Crystal, Method, lg(k_fwd/s⁻¹) at 200 °C, lg(k_fwd/s⁻¹) at 300 °C, lg(k_fwd/s⁻¹) at 400 °C, log10 of the reverse reaction rate per site in s⁻¹ at unit coverages and 300 °C
the reaction CH3CHCH* → CH3CCH* + H* on Ru(10-11), harmonic transition-state theory on RPBE//rev-vdW-DF2, 10.8, 11.2, 11.5, 5.8